Calculations on the band of the Si-O stretch of OH bonded to Ru and Si (one mode per cell) at the reacting site after the step O-Ru(C5H5)(CO)2* + H2O → O-Ru(OH)(CO)2* + CpH (earlier: RuCpEt(CO)2 binds at O-H and loses Et as C2H6) on alpha-cristobalite SiO2 (101) surface carrying 4.9 × 10¹⁴ single silanols/cm² (1.6 nm² surface cell) with PBEsol (remark: the product may have lower forms) yield an average interatomic distance in the bonds that stretch of 1.684 Å.
With rev-vdW-DF2, we obtain for the band of the Hf-Cl stretch of Cl bonded to Hf (mixed with the Zn-S stretch of SH bonded to Hf and Zn; one mode per cell) at the reacting site after the step S-H* + HfCl4 → S-HfCl3* + HCl on (110) face of zinc-blende ZnS covered with one H2S per outermost zinc atom, with one in three molecules dissociated into SH and H (1.2 nm² surface cell) (remark: the product may have lower forms) an average interatomic distance in the bonds that stretch of 2.388 Å.
With rev-vdW-DF2, we obtain for the band of the N-H stretch of weakly hydrogen-bonded NH bonded to three Al (one mode per cell) at the reacting site before the step O-H* + HfCl4 → O-HfCl3* + HCl on (10-10) surface of AlN with one OH group bonded to each outermost aluminum and one hydrogen atom to each outermost nitrogen (0.9 nm² surface cell) an average interatomic distance in the bonds that stretch of 1.038 Å.
With PBEsol, we obtain for the band of the O-C stretch of CH2 bonded to C and O (mixed with the C-C stretch of CH3 bonded to C; 2 modes per cell) at the reacting site after the step O-H* + Si(OEt)4 → O-Si(OEt)3* + EtOH on a-InGaZnO4 with 6.9 surface OH sites per nm² (1.2 nm² surface cell) (remark: one small patch, and a learned potential made the glass; the product may have lower forms) an average interatomic distance in the bonds that stretch of 1.438 Å.
Calculations on the band of the Si-O stretch of OH bonded to Si (one mode per cell) at the reacting site after the step O-H* + O-MoO2Cl* → (O)2MoO2* + HCl (earlier: MoO2Cl2 binds at O-H and loses Cl as HCl) on Si(100)-(2×1) with 0.5 ML OH and 0.5 ML H (one of each on every dimer, OH all on one side of the row) (1.2 nm² surface cell) with PBEsol (remark: the product may have lower forms) yield an average interatomic distance in the bonds that stretch of 1.682 Å.
With rev-vdW-DF2, we obtain for the band of the C-C stretch of CH bonded to two C and Ru (mixed with the bend of CH bonded to two C and Ru; the lower in wavenumber of 2 such; 2 modes per cell) at the reacting site after the step O-H* + Ru(EtCp)2 → O-Ru(EtCp)* + EtCpH on hydroxylated α-Al2O3(0001) with a bridging OH density of 15.3 nm⁻² (1.4 nm² surface cell) (remark: the product may have lower forms) an average interatomic distance in the bonds that stretch of 1.444 Å.
Calculations on the band of the symmetric C-H stretch of CH3 bonded to C (one mode per cell) at the reacting site after the step Ru(EtCp)2 → C14H17Ru* + H* (Ru(EtCp)2 dissociates at a C-H bond of an ethyl's CH3) on (2×2)-O/Ir(111), 0.25 ML in fcc hollow sites (1.0 nm² surface cell) with r2SCAN+rVV10 (remark: the product may have lower forms) yield an average interatomic distance in the bonds that stretch of 1.094 Å and an axial component of the bond's Cartesian interatomic force constant of 29.7 eV/Å².
Calculations on the band of the O-H stretch of weakly hydrogen-bonded OH bonded to two Hf (the lower in wavenumber of 2 such; one mode per cell) at the reacting site before the step O-HfCl3* + H2O → O-HfCl2(OH)* + HCl (earlier: HfCl4 binds at O-H and loses Cl as HCl) on amorphous HfO2 with 6.7 OH per nm² (1.2 nm² cell) with r2SCAN+rVV10 (remark: one small patch, and a learned potential made the glass) yield an average interatomic distance in the bonds that stretch of 0.968 Å, an axial component of the bond's Cartesian interatomic force constant of 46.4 eV/Å² and a length of the H···Cl hydrogen bond of 2.56 Å.
Calculations on the band of the antisymmetric Hf-O stretch of O bonded to Hf and three La (mixed with the antisymmetric La-O stretch of O bonded to Hf and three La; one mode per cell) at the reacting site after the step O-H* + O-HfCl3* → (O)2HfCl2* + HCl (earlier: HfCl4 binds at O-H and loses Cl as HCl) on La2O3(0001) (hexagonal, hydroxylated, 10.0 OH/nm²) (1.2 nm² surface cell) with rev-vdW-DF2 (remark: one of several forms of this termination; the product may have lower forms) yield an average interatomic distance in the bonds that stretch of 2.035 Å.
Calculations on the band of the C-H stretch of CH bonded to three C (5 modes per cell) at the reacting site before the step C-H* + Hf(NMe2)4 → C-Hf(NMe2)3* + HNMe2 on (111)-oriented diamond with hydrogen termination (one H per topmost C) (0.9 nm² surface cell) with rev-vdW-DF2 yield an average interatomic distance in the bonds that stretch of 1.115 Å.
With r2SCAN+rVV10, we obtain for the band of the C-H stretch of CH3 bonded to N (the higher in wavenumber of 2 such; 2 modes per cell) at the reacting site before the step NMe2* → NMe* + CH3* (earlier: NMe2 is adsorbed alone) on clean Ru(0001) surface (1.0 nm² surface cell) an average interatomic distance in the bonds that stretch of 1.098 Å and an axial component of the bond's Cartesian interatomic force constant of 28.4 eV/Å².
With PBEsol, we obtain for the band of the symmetric W-C stretch of C bonded to O and three W (mixed with the skeletal bend at C bonded to O and three W; one mode per cell) at the reacting site after the step Ru(dmbd)(CO)3 → Ru(dmbd)(CO)2* + CO* (dmbd = 2,3-dimethylbutadiene) on bare W(110) (1.1 nm² cell) (remark: the product may have lower forms) an average interatomic distance in the bonds that stretch of 2.128 Å.
With r2SCAN+rVV10, we obtain for the band of the C-C stretch of CH3 bonded to C (mixed with the rock of CH3 bonded to C; the higher in wavenumber of 2 such; one mode per cell) at the reacting site after the step Ge-H* + Hf(NEtMe)4 → Ge-Hf(NEtMe)3* + HNEtMe on Ge(100)-(2×1):H with one H bonded to each Ge of every dimer (1.3 nm² surface cell) (remark: the product may have lower forms) an average interatomic distance in the bonds that stretch of 1.526 Å, an axial component of the bond's Cartesian interatomic force constant of 17.5 eV/Å² and a fraction of the band's vibrational character from the assigned motion of 29 %.
With PBEsol, we obtain for the band of the O-H stretch of weakly hydrogen-bonded OH bonded to three Zn (one mode per cell) at the reacting site after the step O-H* + MoO2Cl2 → O-MoO2Cl* + HCl on hydroxylated wurtzite ZnO(0001) (5.6 bridging OH/nm²) (1.1 nm² surface cell) (remark: the slab has an unscreened polarization field; the product may have lower forms) an average interatomic distance in the bonds that stretch of 0.974 Å.
With r2SCAN+rVV10, we obtain for the band of the Si-Cl stretch of Cl bonded to Si (mixed with the symmetric Mo-Si stretch of Si bonded to Cl and three Mo; one mode per cell) at the reacting site before the step SiH2Cl* → SiH2* + Cl* (earlier: SiH2Cl2 dissociates at its bond to Cl) on bare Mo(110) (1.1 nm² cell) an average interatomic distance in the bonds that stretch of 2.056 Å, an axial component of the bond's Cartesian interatomic force constant of 14.6 eV/Å² and a fraction of the band's vibrational character from the assigned motion of 72 %.
Calculations on the band of the symmetric Rh-C stretch of C bonded to O and three Rh (mixed with the motion of the slab's own bonds; one mode per cell) at the reacting site after the step Ni(CO)4 → Ni(CO)3* + CO* on bare Rh(111) (1.0 nm² cell) with r2SCAN+rVV10 (remark: the product may have lower forms) yield an average interatomic distance in the bonds that stretch of 2.065 Å, an axial component of the bond's Cartesian interatomic force constant of 2.8 eV/Å² and a fraction of the band's vibrational character from the assigned motion of 28 %.
With PBEsol, we obtain for the band of the Hf-Cl stretch of Cl bonded to Hf (one mode per cell) at the reacting site after the step HfCl4 → HfCl3* + Cl* on clean GaN(10-10) slab (1.0 nm² surface cell) (remark: the product may have lower forms) an average interatomic distance in the bonds that stretch of 2.300 Å.
Calculations on the band of the O-H stretch of weakly hydrogen-bonded OH bonded to Si (2 modes per cell) at the reacting site after the step O-H* + HfCl4 → O-HfCl3* + HCl on Si0.5Ge0.5(100), with OH on each dimer's Si and H on its Ge, on alternate sides of the row (1.2 nm² cell) with r2SCAN+rVV10 (remark: one random arrangement of the alloy; the product may have lower forms) yield an average interatomic distance in the bonds that stretch of 0.963 Å, an axial component of the bond's Cartesian interatomic force constant of 48.7 eV/Å² and a length of the H···Cl hydrogen bond of 2.51 Å.